1. calcium pyroniobate (C2/m), -2% (001) biaxial strain: DFT (r2SCAN) CBM effective mass 2.99 m0
2. rock-salt yttrium(III) nitride, [001] axis strained by +1.5%, remaining dimensions unchanged: hybrid DFT (HSE06) mean nearest-neighbour distance 2.441 angstrom, shortest N–X distance (X in the first shell) 2.441 angstrom, maximum first-shell N–neighbour separation r_max 2.477 angstrom
3. C4Nb2TaW (R3m), R3m configuration, 10% heteroatomic pairs: hybrid DFT (HSE06) (remark: doubtful: it includes the strain energy of another functional's geometry) heat of formation -0.46 eV atom⁻¹
4. La4PtS2Se (Cmmm): DFT (r2SCAN) density of states within about 0.4 eV of the Fermi energy 0.657 states/eV per atom, total-energy difference E − E(ordered P2/m) -6.405 meV atom⁻¹